Calculated properties

Compound	Functional	Result
hexagonal PtSn (10-10) on cubic Ca (100)	r2SCAN+rVV10	ideal work of separation 2.11 J m-2; shortest nearest-neighbor distance across the interface 2.92 angstrom; contact potential difference 1.66 eV
hexagonal Ti (0001) on antifluorite Rh2P (111)	r2SCAN+rVV10	ideal work of separation 4.39 J m-2; shortest nearest-neighbor distance across the interface 2.26 angstrom; contact potential difference -0.0101 eV
Yb on InGaAs2(110)	r²SCAN	interfacial energy γ -2.96 J m-2
cubic In2O3 (110) with a monoclinic MgWO4 (110) overlayer	r2SCAN+rVV10 with HSE06 band edges	valence band lineup (film measured from the substrate) -0.350 eV; conduction band lineup (film measured from the substrate) 1.86 eV